| Compound | Theory | Remark | Result |
|---|---|---|---|
| tetragonal CuInS2(110) covered by cubic GaAs(110) | HSE | this method missed its lab check | band offset CBM(GaAs) − CBM(CuInS2) 0.66 eV |
| Cd0.9375Mg0.0625Te/CdSe0.1875Te0.8125 on CdTe(001) | HSE06 + SOC | - | band offset CBM(CdSe0.1875Te0.8125) − CBM(Cd0.9375Mg0.0625Te) -0.241 eV; band offset VBM(Cd0.9375Mg0.0625Te) − VBM(CdSe0.1875Te0.8125) 0.010 eV; theoretical band gap Eg of Cd0.9375Mg0.0625Te 1.359 eV; theoretical band gap Eg of CdSe0.1875Te0.8125 1.128 eV |
| Pm-3m Cu3Au(100) on Im-3m Nb(100) | r2SCAN+rVV10 | - | work of separation per unit area 3.61 J/m²; shortest interatomic distance across the interface 2.55 Å; CPD 0.99 eV |
| rhombohedral Ni3Se2(10-11) on an orthorhombic Y3Ge4(001) substrate | r2SCAN+rVV10 | - | work of separation per unit area 1.79 J/m²; shortest interatomic distance across the interface 2.32 Å; CPD 1.66 eV |
| Ni2Si/AlSb(001) interface | r2SCAN with HSE06 band edges | this method failed a lab check: a barrier's change between two contacts on one III–V crystal; this method failed a lab check: a barrier's change between two nitrides or other such compounds on Si or Ge | Schottky barrier height for electrons 0.92 eV; Schottky barrier height for holes 0.65 eV |
| Ru2B3/SiGe(110) interface | r2SCAN with HSE06 band edges | this method failed its lab check | Schottky barrier height for electrons 0.54 eV; Schottky barrier height for holes 0.50 eV |
| 1L-InSe/1L-GeH | r2SCAN+rVV10 with HSE06 band edges | this method failed a lab check: barrier for holes | band offset VBM(GeH) − VBM(InSe) 1.347 eV |
| crystalline HfC/a-HfSiO4 | r²SCAN | a learned potential made the glass; this method failed its lab check | effective work function (EWF) 4.546 eV |
| orthorhombic GeSe(100) covered by chalcopyrite-type CuPN2(100) | r2SCAN+rVV10 with HSE06 band edges | - | band offset VBM(CuPN2) − VBM(GeSe) -0.31 eV; band offset CBM(CuPN2) − CBM(GeSe) 1.65 eV |
| a-TiO2/1L-MoS2 insulator-semiconductor interface | dielectric-dependent PBE0 | a learned potential made the glass; this method failed its lab check | theoretical band-gap energy of the gate insulator 4.661 eV |
| orthorhombic Cu2GeTe3(010)/pyrite-type RuSe2(100) stack | r2SCAN+rVV10 with HSE06 band edges | this method failed a lab check: a barrier's change between two metals on one substrate | Schottky barrier height for electrons 0.15 eV; Schottky barrier height for holes 1.08 eV |
| cubic YPd3(111)/β-Mg2Si(111) stack | r2SCAN+rVV10 with HSE06 band edges | this method failed a lab check: a barrier's change between two metals on one substrate | Schottky barrier height for electrons -0.01 eV; Schottky barrier height for holes 0.55 eV |
| orthorhombic Sb2Se3(100) covered by tetragonal BaSrTi2O6(110) [perovskite (100)] | r2SCAN+rVV10 with HSE06 band edges | - | band offset VBM(BaSrTi2O6) − VBM(Sb2Se3) -1.47 eV; band offset CBM(BaSrTi2O6) − CBM(Sb2Se3) 0.49 eV |
| Mg(0001)/TiSi(210) | r2SCAN+rVV10 | - | interface separation energy 1.66 J/m²; work of adhesion (capped at twice the metal surface energy) 1.33 J/m²; wetting angle θ 0 degrees; interlayer distance at the interface 2.07 Å |
| Ru3Ta/a-HfO2 | r²SCAN | a learned potential made the glass; this method failed a lab check: effective work function on HfO₂ | effective work function (EWF) 4.153 eV |
| CaSi on H-terminated diamond(110) | r²SCAN | - | interfacial energy γ -0.24 J/m² |
| Ta2C on β-Ga2O3(100) | r²SCAN | - | interfacial energy γ 0.40 J/m² |
| In(101)/MgWO4(−111) | r2SCAN+rVV10 | this method failed a lab check: a work of adhesion's change between two substrates | interface separation energy 0.43 J/m²; work of adhesion (capped at twice the metal surface energy) 0.43 J/m²; wetting angle θ 100 degrees |
| hexagonal AuSn(0001)/trigonal Ge2Sb2Te5(0001) stack | r2SCAN+rVV10 with HSE06 band edges | this method failed a lab check: a barrier's change between two metals on one substrate | Schottky barrier height for electrons 0.08 eV; Schottky barrier height for holes 0.25 eV |
| I4/mmm MoSi2(001) on P4/mmm SrNb4O6(001) | r2SCAN+rVV10 | - | work of separation per unit area 1.23 J/m²; shortest interatomic distance across the interface 3.07 Å; CPD 2.77 eV |
| PdTe/Ge(110) interface | r2SCAN with HSE06 band edges | this method failed its lab check | Schottky barrier height for electrons 0.66 eV; Schottky barrier height for holes -0.01 eV |
| L10 MnPt(001) on a tetragonal InGaAs2(001) [zincblende (100)] substrate | r2SCAN+rVV10 | this method failed a lab check: work of separation | work of separation per unit area 1.79 J/m² |
| C49 ZrSi2(021) on a hexagonal WSe2(0001) substrate | r2SCAN+rVV10 | this method failed a lab check: work of separation | work of separation per unit area 0.35 J/m² |
| F-43m AlP(110) on P-4m2 AlGaAs2(100) [zincblende (110)] | r2SCAN+rVV10 with HSE06 band edges | not checked against measurements | band offset VBM(AlP) − VBM(AlGaAs2) -1.01 eV; band offset CBM(AlP) − CBM(AlGaAs2) -0.50 eV |